GFN1-xTB (tight binding) predicts that trigonal Sn2Ge5C in P3m1 has an elastic constant C44 of 19.81 GPa, a Poisson's ratio (Voigt–Reuss–Hill average) of 0.405, an empirically predicted hardness HV of 2.245 GPa, a longitudinal sound speed in the polycrystalline material of 4.056 km s⁻¹, an aggregate shear-wave velocity VS of 1.619 km s⁻¹ and a θD from elastic constants of 193.7 K.

MACE-MPA-0 (machine-learned potential) gives Ba2BiSbO6 in R-3 (remark: doubtful: the cell is unstable against strain in DFT) an elastic constant C44 of 49.10 GPa.

WC gives hexagonal K2CdZnAs2 in P-6m2 (remark: doubtful: the cell is unstable against strain in DFT) an elastic constant C44 of 15.47 GPa, a Poisson's ratio (Voigt–Reuss–Hill average) of 0.282, a longitudinal sound speed in the polycrystalline material of 3.577 km s⁻¹, an aggregate shear-wave velocity VS of 1.972 km s⁻¹ and a θD from elastic constants of 216.2 K.

MACE-MPA-0 (machine-learned potential) gives ScGaAl2O6 in R3 an elastic constant C44 of 90.23 GPa, a Poisson's ratio (Voigt–Reuss–Hill average) of 0.287, a longitudinal sound speed in the polycrystalline material of 8.565 km s⁻¹, an aggregate shear-wave velocity VS of 4.678 km s⁻¹ and a θD from elastic constants of 725.5 K.